Ca4SiN4 (P-1) by DFT-r2SCAN -> bandgap pressure coefficient αP 29.3 meV/GPa, calculated band gap volume deformation potential -2.90 eV, calculated V(∂Eg^dir/∂V) -3.04 eV, bulk modulus −V(∂P/∂V) 99.0 GPa
CsSbBr6 (C2/m) by r²SCAN+rVV10 -> bandgap pressure coefficient αP -83.4 meV/GPa, calculated band gap volume deformation potential 1.03 eV, calculated V(∂Eg^dir/∂V) 0.03 eV, bulk modulus −V(∂P/∂V) 12.4 GPa
CsMnAs (P4/nmm) by r²SCAN+rVV10 -> bandgap pressure coefficient αP -133 meV/GPa, calculated band gap volume deformation potential 3.12 eV, calculated V(∂Eg^dir/∂V) 3.18 eV, logarithmic derivative of the magnetic moment with respect to volume 0.13, bulk modulus −V(∂P/∂V) 23.5 GPa
LaHfTaO6 (P-31c) by DFT-r2SCAN -> bandgap pressure coefficient αP 12.6 meV/GPa, calculated band gap volume deformation potential -1.68 eV, calculated V(∂Eg^dir/∂V) -1.28 eV, bulk modulus −V(∂P/∂V) 134 GPa